Computed values

trigonal S2 Zr1 [P-3m1], 1T polytype, in tension along [0001], other stresses relaxed by r²SCAN+rVV10 -> transverse strain (along [2-1-10], at 12.5% tensile strain) -0.1 %, transverse strain (along [2-1-10], at 15% tensile strain) -0.1 %
chlorinated monoclinic HfO2(-111) (2.3 terminal + 6.9 bridging Cl nm⁻²), etch step *HfCl2 + *O + HF(g) + HF(g) → *HfCl2-F + *O-H + HF(g), where F is shared with Hf (HF splitting its H-F bond over HfCl2 and O, with a second HF as the proton's relay), at a site where one Hf atom starts bonded to O at 1.98, O at 2.03, O at 2.06, O at 2.17, O at 2.31, Cl at 2.42, Cl at 2.73 Å, 1.31 nm² cell by transition-state theory on rev-vdW-DF2//r²SCAN+rVV10 (remark: not checked against measurements; a higher saddle may lie on the way; includes the strain of a crowded layer) -> log10 of the rate constant of crossing the barrier in s⁻¹ (from the adsorbed state, 25 °C) -10.7, log10 of the rate constant of crossing the barrier in s⁻¹ (from the adsorbed state, 250 °C) -1.7, log10 of the rate constant of crossing the barrier in s⁻¹ (from the adsorbed state, 600 °C) 3.0
dissociation of adsorbed AlI3 into adsorbed AlI2 and I on the Cl-covered, Al-terminated Al3Ta(110) surface (8.6 Cl nm⁻²), 1.4 nm² cell by RPBE//rev-vdW-DF2 (remark: the surface itself rearranges; the layer rearranges into a lower form than its reference; the layer has a lower arrangement that the search missed; counts from the reactant's rearranged layer; may include a further rebuilding of the surface; the reactant is unbound in this method, so this means little) -> activation barrier from the adsorbed reactant 1.38 eV
clean diamond(100) in the symmetric-dimer (2×1) structure, C atom (bonded to 3 H and C; C-C 1.49 Å) of intact adsorbed acetylacetone (enol), coverage 0.99 per nm² by r²SCAN+rVV10 (remark: at best metastable, as a reacted form is lower) -> bond length C-H 1.09 Å, height above the adsorbate-free surface's top heavy atom 2.5 Å
gas-phase ion-pair formation e⁻ + CoF(iPr-amd) → Co(iPr-amd)⁺ + F⁻ + e⁻, iPr-amd: N,N'-diisopropylacetamidinato by PBE0-D3(BJ)//ωB97X-D3(BJ) (remark: not checked against measurements) -> thermochemical threshold energy at 0 K 8.06 eV
amorphous In-Ga-Zn oxide (In:Ga:Zn = 2:1:3), O atom (bonded to 4 Zn at 1.92 to 2.05 Å), defect-free, quenched sample 6 by r²SCAN with semicore states (remark: such values missed their lab check; a learned potential made the glass) -> quadrupole coupling C_Q of ¹⁷O 2.55 MHz
gaseous CH3OO, name: methylperoxyl radical by binary-encounter-Bethe (BEB) theory on G0W0 levels//ωB97X-D3(BJ) (remark: this method missed its lab check) -> peak total electron-impact ionization cross section 6.07 Å²
amorphous In-Ga oxide (In:Ga = 1:5), H atom (of a hydroxyl; nearest O at 0.993 and 1.66 Å; its O has Ga at 1.88 Å (which has 5 O), Ga at 1.95 Å (4 O); H at 2.00 Å) at an O vacancy with two H 4.0 and 5.8 Å away (charge +2; as one H on metal and a hydroxyl; the missing O was bonded to 3 Ga; the metals nearest to the vacant site are Ga at 2.1 Å, Ga at 2.2 Å, Ga at 2.6 Å, Ga at 2.8 Å and Ga at 3.0 Å) by r²SCAN (remark: such values missed their lab check, which had only other elements; a learned potential made the glass; includes a lasting rearrangement of the glass) -> quadrupole coupling C_Q of ²H 0.201 MHz, field-gradient asymmetry η 0.02
polar Pca2₁ ZrO2 with cation-site Sc and anion-site Cl fractions of 3.12% and 1.56% respectively, stress-free, one quasi-random Zr31ScO63Cl cell, uniform polarization reversal with oxygen crossing the cation planes, through Pbcm by r²SCAN+rVV10 -> mean travel of the anions relative to the cations 0.681 Å, effective charge of an anion over its travel -2.00 e
Hf2Si2O5N2 glass, reaction Si-O + HBr → Si-Br + H-O of one molecule with one Si-O bond, at one 1.6 Å bond picked for a low transition state and for a low product, with the attacked Si bonded to 3 O and 1 N, and the leaving O to 1 Si and 1 Hf at an angle of 137° to the bond by rev-vdW-DF2 on r²SCAN+rVV10 geometries (remark: barely checked against measurements; a learned potential made the glass; other bonds change too; probably about 0.2 eV too low, to judge by coupled cluster on molecules; the search is unsure in glasses with a metal; the highest of 2 saddles; includes the molecule's move from another atom, where it may react more easily; the attacked bond doesn't fully break) -> activation barrier (from the molecule's lowest state beside the bond) 0.45 eV
2×1 reconstructed (001) surface of 3C-SiC covered with H, neutral As atom on Si's site, 1.52 nm² cell by r²SCAN+rVV10 (remark: a carrier lies partly on the slab's underside) -> mean length of the As atom's bonds to the host (in the top atomic layer) 2.44 Å, mean length of the As atom's bonds to the host (in the third atomic layer (between the dimer rows)) 1.93 Å, mean length of the As atom's bonds to the host (in the third atomic layer (under a dimer row)) 2.44 Å, mean length of the As atom's bonds to the host (in the ninth atomic layer) 1.92 Å, mean length of the As atom's bonds to the host (in the top atomic layer, without that site's H) 2.17 Å
the gas-phase ligand exchange TaCl5 + Ga(CH3)3 → Ta(CH3)Cl4 + Ga(CH3)2Cl by CCSD(T)//ωB97X-D3(BJ) (remark: not checked against measurements) -> reaction enthalpy at 298 K -19.7 kJ/mol
monoclinic ZrO2 [P21/c], La on Zr's site next to Nb on Zr's site, charge -1, spin 1/2, about C1 symmetry, nucleus: La with 7 O at 2.27 to 2.45 Å, part of the defect, 3.37 Å from the atom with the most spin by PBEsol on HSE06 geometries (remark: hardly checked against measurements for such a metal; the isotropic part lacks core polarization) -> isotropic ¹³⁹La hyperfine coupling a 0.89 MHz, axial ¹³⁹La hyperfine coupling b (A∥ = a + 2b) 0.66 MHz
amorphous mixed oxide of indium, gallium and zinc in the atomic proportions 2:3:1, O atom (bonded to 3 In and 1 Ga; 2.79 Å from the defect) at an O vacancy with one H 3.4 Å away (charge -1; as H on metal; the missing O was bonded to 2 In, 1 Ga and 1 Zn; the metals nearest to the vacant site are In at 1.5 Å, In at 1.8 Å, In at 2.6 Å, In at 2.8 Å and Ga at 3.4 Å) by LAK on r²SCAN geometries (remark: such values missed their lab check; a learned potential made the glass; metals trap two of the electrons, and in HSE06 such forms are almost never as stable as charge +1) -> quadrupole coupling C_Q of ¹⁷O -3.41 MHz
tetragonal Mg1 Se2 Zn1 [P-4m2], nitrogen at an interstitial site (N_i), an ordered alloy by r²SCAN+rVV10 with HSE06 band edges (remark: a lower state may be missing) -> zero phonon line (hole capture at charge -1) 1.49 eV, relaxation energy (hole capture at charge -1) 0.57 eV, mean phonon energy (hole capture at charge -1) 38 meV, classical barrier to nonradiative capture (hole capture at charge -1) 0.36 eV, emission width at 300 K (hole capture at charge -1) 0.44 eV
amorphous Ga-Zn mixed oxide with a molar Ga-to-Zn ratio of 2:1, Ga atom (neighbours O at 1.84, 1.88 and 1.94 Å; H at 1.60 Å; nearest metal Ga at 2.86 Å; 1.6 Å from the defect) at an O vacancy holding two H (charge 0; as two H on metals; the missing O was bonded to 2 Ga and 1 Zn; nearest metals Ga at 2.0 Å, Zn at 2.0 Å, Ga at 2.3 Å, Ga at 3.2 Å and Ga at 3.2 Å) by HSE06 ΔSCF on r²SCAN geometries (remark: not checked against measurements; a learned potential made the glass) -> core-level Ga 2p binding-energy shift (relative to its element's mean in the defect-free film) 0.25 eV